DFT results

We ran r2SCAN+rVV10 on Al(SO4)(OH) (space group C2/c) and found that its calculated density is 3.07 g/cc, its ΔE vs. competing phases is -25 meV atom⁻¹ and its cohesive energy of the solid is 4.98 eV per atom.
We ran DFT (r2SCAN) on Mo4C2H (space group Fd-3m) and found that its calculated density is 8.82 g/cc, its ΔE vs. competing phases is 79 meV atom⁻¹, its cohesive energy of the solid is 5.79 eV per atom and its D(E_F) is 0.44 per eV per atom.
When RbSrIrH6 (space group F-43m) is calculated with DFT (r2SCAN), the calculated density is 4.96 g/cc, the ΔE vs. competing phases is -5 meV atom⁻¹ and the cohesive energy of the solid is 3.23 eV per atom.
When NaBeSi (space group P4/nmm) is calculated with DFT (r2SCAN), the calculated density is 1.94 g/cc, the cohesive energy of the solid is 3.05 eV per atom and the D(E_F) is 0.465 per eV per atom.